With a collision-limit estimate on CCSD(T)//PBE0-D3(BJ), we obtain for the gas-phase reaction GeH2I2 → GeHI2 + H (remark: not checked against measurements) a log10 of an upper bound on the high-pressure rate constant in s⁻¹ (200 °C) of -18.7, a log10 of an upper bound on the high-pressure rate constant in s⁻¹ (300 °C) of -12.4 and a log10 of an upper bound on the high-pressure rate constant in s⁻¹ (400 °C) of -8.0.

With a collision-limit estimate on PBE0-D3(BJ), we obtain for the gas-phase reaction CuCp(PF3) → CuCp + PF3 (remark: not checked against measurements) a log10 of an upper bound on the high-pressure rate constant in s⁻¹ (200 °C) of -1.9, a log10 of an upper bound on the high-pressure rate constant in s⁻¹ (300 °C) of 1.8 and a log10 of an upper bound on the high-pressure rate constant in s⁻¹ (400 °C) of 4.4.

Calculations on the gas-phase reaction ZnCl2(PMe3) → ZnCl2 + PMe3 with a collision-limit estimate on PBE0-D3(BJ) (remark: not checked against measurements) yield a log10 of an upper bound on the high-pressure rate constant in s⁻¹ (200 °C) of 4.7, a log10 of an upper bound on the high-pressure rate constant in s⁻¹ (300 °C) of 6.8 and a log10 of an upper bound on the high-pressure rate constant in s⁻¹ (400 °C) of 8.2.

With a collision-limit estimate on CCSD(T)//PBE0-D3(BJ), we obtain for the gas-phase reaction InF(OH)2 → InF(OH) + OH (remark: not checked against measurements) a log10 of an upper bound on the high-pressure rate constant in s⁻¹ (200 °C) of -19.9, a log10 of an upper bound on the high-pressure rate constant in s⁻¹ (300 °C) of -13.3 and a log10 of an upper bound on the high-pressure rate constant in s⁻¹ (400 °C) of -8.6.

With a collision-limit estimate on r2SCAN-D4//PBE0-D3(BJ), we obtain for the gas-phase reaction Ta(NEt)(OMe)3 → Ta(NEt)(OMe)2 + OMe (remark: not checked against measurements) a log10 of an upper bound on the high-pressure rate constant in s⁻¹ (200 °C) of -30.3, a log10 of an upper bound on the high-pressure rate constant in s⁻¹ (300 °C) of -21.5 and a log10 of an upper bound on the high-pressure rate constant in s⁻¹ (400 °C) of -15.4.

With a collision-limit estimate on CCSD(T)//PBE0-D3(BJ), we obtain for the gas-phase reaction VF4 → VF3 + F (remark: not checked against measurements; the program warned about an electronic state) a log10 of an upper bound on the high-pressure rate constant in s⁻¹ (200 °C) of -34.8, a log10 of an upper bound on the high-pressure rate constant in s⁻¹ (300 °C) of -25.7 and a log10 of an upper bound on the high-pressure rate constant in s⁻¹ (400 °C) of -19.3.

With a collision-limit estimate on PBE0-D3(BJ), we obtain for the gas-phase reaction HfF(OH)3 → HfF(OH)2 + OH (remark: not checked against measurements) a log10 of an upper bound on the high-pressure rate constant in s⁻¹ (200 °C) of -40.5, a log10 of an upper bound on the high-pressure rate constant in s⁻¹ (300 °C) of -30.5 and a log10 of an upper bound on the high-pressure rate constant in s⁻¹ (400 °C) of -23.5.

With a collision-limit estimate on PBE0-D3(BJ), we obtain for the gas-phase reaction YF → Y + F (remark: not checked against measurements) a log10 of an upper bound on the high-pressure rate constant in s⁻¹ (200 °C) of -56.5, a log10 of an upper bound on the high-pressure rate constant in s⁻¹ (300 °C) of -43.9 and a log10 of an upper bound on the high-pressure rate constant in s⁻¹ (400 °C) of -35.0.

With a collision-limit estimate on PBE0-D3(BJ), we obtain for the gas-phase reaction Zn(iPr-fmd)2 → Zn(iPr-fmd) + iPr-fmd (iPr-fmd: N,N'-diisopropylformamidinato) (remark: not checked against measurements) a log10 of an upper bound on the high-pressure rate constant in s⁻¹ (200 °C) of -18.2, a log10 of an upper bound on the high-pressure rate constant in s⁻¹ (300 °C) of -11.2 and a log10 of an upper bound on the high-pressure rate constant in s⁻¹ (400 °C) of -6.3.

With a collision-limit estimate on PBE0-D3(BJ), we obtain for the gas-phase reaction CuCp(NMe3) → CuCp + NMe3 (remark: not checked against measurements) a log10 of an upper bound on the high-pressure rate constant in s⁻¹ (200 °C) of 0.9, a log10 of an upper bound on the high-pressure rate constant in s⁻¹ (300 °C) of 3.8 and a log10 of an upper bound on the high-pressure rate constant in s⁻¹ (400 °C) of 5.8.

Calculations on the gas-phase reaction GeH3(CF3) → GeH3 + CF3 with a collision-limit estimate on CCSD(T)//PBE0-D3(BJ) (remark: not checked against measurements) yield a log10 of an upper bound on the high-pressure rate constant in s⁻¹ (200 °C) of -16.8, a log10 of an upper bound on the high-pressure rate constant in s⁻¹ (300 °C) of -10.7 and a log10 of an upper bound on the high-pressure rate constant in s⁻¹ (400 °C) of -6.4.

Calculations on the gas-phase reaction Ru(iPrCp)2 → Ru(iPrCp) + iPrCp with a collision-limit estimate on ωB97M(2)//PBE0-D3(BJ) (remark: not checked against measurements; far from the other functionals) yield a log10 of an upper bound on the high-pressure rate constant in s⁻¹ (200 °C) of -47.0, a log10 of an upper bound on the high-pressure rate constant in s⁻¹ (300 °C) of -34.8 and a log10 of an upper bound on the high-pressure rate constant in s⁻¹ (400 °C) of -26.2.